AgCdGaTe3 (space group Cm, monoclinic) by r2SCAN → ε∞ (r2SCAN) 9.68
CdAlSbS (space group R3m, rhombohedral) by r2SCAN → ε∞ (r2SCAN) 7.62
Ca2PbO4 (space group Pbam, orthorhombic) by r2SCAN → ε∞ (r2SCAN) 4.26
SrZrO3 (space group Cmcm) by r2SCAN → ε∞ (r2SCAN) 4.24
MgZnTi2O6 (space group R3, rhombohedral) by r2SCAN → ε∞ (r2SCAN) 4.86
LuCuO2 (space group R-3m, rhombohedral) by r2SCAN → ε∞ (r2SCAN) 4.80
chalcopyrite ZnSnSb2 by r2SCAN → ε∞ (r2SCAN) 18.05
C-type Sc2O3 by r2SCAN → ε∞ (r2SCAN) 4.26; vs measured: electronic permittivity = 4 (square of refractive index)